First-principles data

orthorhombic Mg3V2O8 (magnesium orthovanadate) in Cmce, No. 64 / r²SCAN / root-mean-square displacement of Mg along one axis at 298 K 0.076 Å / root-mean-square displacement of V along one axis at 298 K 0.061 Å / root-mean-square displacement of O along one axis at 298 K 0.078 Å
orthorhombic Na3POS3 (sodium trithiophosphate) in Cmc21, No. 36 / r²SCAN / root-mean-square displacement of Na along one axis at 298 K 0.164 Å / root-mean-square displacement of P along one axis at 298 K 0.108 Å / root-mean-square displacement of O along one axis at 298 K 0.124 Å / root-mean-square displacement of S along one axis at 298 K 0.134 Å
tetragonal BO20P5Sr6 in I-4c2, No. 120 / r²SCAN / root-mean-square displacement of Sr along one axis at 298 K 0.095 Å / root-mean-square displacement of B along one axis at 298 K 0.080 Å / root-mean-square displacement of P along one axis at 298 K 0.081 Å / root-mean-square displacement of O along one axis at 298 K 0.114 Å
monoclinic indium aluminum nitride InAl2N3 in Cc, No. 9 / r²SCAN / root-mean-square displacement of In along one axis at 298 K 0.063 Å / root-mean-square displacement of Al along one axis at 298 K 0.059 Å / root-mean-square displacement of N along one axis at 298 K 0.064 Å
orthorhombic strontium copper oxide Sr2Cu2O5 in Pbam, No. 55 / r²SCAN / root-mean-square displacement of Sr along one axis at 298 K 0.078 Å / root-mean-square displacement of Cu along one axis at 298 K 0.067 Å / root-mean-square displacement of O along one axis at 298 K 0.095 Å
tetragonal Gd2O2Te (gadolinium oxytelluride) in I4/mmm, No. 139 / r²SCAN / root-mean-square displacement of Gd along one axis at 298 K 0.075 Å / root-mean-square displacement of O along one axis at 298 K 0.081 Å / root-mean-square displacement of Te along one axis at 298 K 0.111 Å
La2ZnCoO6 in R-3 / r2SCAN+U / root-mean-square displacement of La along one axis at 298 K 0.074 Å / root-mean-square displacement of Zn along one axis at 298 K 0.068 Å / root-mean-square displacement of Co along one axis at 298 K 0.055 Å / root-mean-square displacement of O along one axis at 298 K 0.093 Å
orthorhombic HfP2 (hafnium diphosphide) in Pnma, No. 62 / r²SCAN / root-mean-square displacement of Hf along one axis at 298 K 0.058 Å / root-mean-square displacement of P along one axis at 298 K 0.068 Å
monoclinic NiO10P2V2 in P21/c, No. 14 / r2SCAN+U / root-mean-square displacement of Ni along one axis at 298 K 0.071 Å / root-mean-square displacement of V along one axis at 298 K 0.063 Å / root-mean-square displacement of P along one axis at 298 K 0.061 Å / root-mean-square displacement of O along one axis at 298 K 0.086 Å
rhombohedral Bi2S2Se in R-3m, No. 166 / r2SCAN+rVV10 / root-mean-square displacement of Bi along one axis at 298 K 0.109 Å / root-mean-square displacement of Se along one axis at 298 K 0.104 Å / root-mean-square displacement of S along one axis at 298 K 0.110 Å
orthorhombic C4H4CdN10 in Pbcn, No. 60 / r2SCAN+rVV10 / root-mean-square displacement of Cd along one axis at 298 K 0.107 Å / root-mean-square displacement of C along one axis at 298 K 0.107 Å / root-mean-square displacement of N along one axis at 298 K 0.117 Å / root-mean-square displacement of H along one axis at 298 K 0.183 Å
LiEu2(CN2)Br3 in Fd-3m / r²SCAN / root-mean-square displacement of Li along one axis at 298 K 0.190 Å / root-mean-square displacement of Eu along one axis at 298 K 0.121 Å / root-mean-square displacement of C along one axis at 298 K 0.106 Å / root-mean-square displacement of N along one axis at 298 K 0.120 Å / root-mean-square displacement of Br along one axis at 298 K 0.140 Å
3R-cuprous chromite / r2SCAN+U / root-mean-square displacement of Cu along one axis at 298 K 0.100 Å / root-mean-square displacement of Cr along one axis at 298 K 0.059 Å / root-mean-square displacement of O along one axis at 298 K 0.068 Å
Ti3Sn7O20 in Cmmm / r²SCAN / root-mean-square displacement of Ti along one axis at 298 K 0.064 Å / root-mean-square displacement of Sn along one axis at 298 K 0.056 Å / root-mean-square displacement of O along one axis at 298 K 0.073 Å
trigonal Ca2Ga2S3Se2 in P-3m1, No. 164 / r2SCAN+rVV10 / root-mean-square displacement of Ca along one axis at 298 K 0.099 Å / root-mean-square displacement of Ga along one axis at 298 K 0.103 Å / root-mean-square displacement of Se along one axis at 298 K 0.100 Å / root-mean-square displacement of S along one axis at 298 K 0.103 Å
monoclinic O10Sc2Se2Te in P21/c, No. 14 / r²SCAN / root-mean-square displacement of Sc along one axis at 298 K 0.090 Å / root-mean-square displacement of Te along one axis at 298 K 0.086 Å / root-mean-square displacement of Se along one axis at 298 K 0.091 Å / root-mean-square displacement of O along one axis at 298 K 0.122 Å